DFT results

With ωB97M-V/SMD//B3LYP-D4 with no outer waters, we obtain for [Mn(NH3)(OH)(H2O)4]+ in water (octahedral, sextet) a Mn-NH3 bond order (Wiberg) of 0.19, a Mn-OH bond order (Wiberg) of 0.32, a WBI_min(Mn–OH2) of 0.11 and a max. WBI(Mn–OH2) of 0.12. With ωB97M-V/SMD//B3LYP-D4 with no outer waters, we obtain for [Mn(NH3)4(H2O)2]³⁺ in aqueous solution (octahedral, quintet) a Mn-NH3 bond order (Wiberg) of 0.38 and a WBI(Mn–OH₂) of 0.16.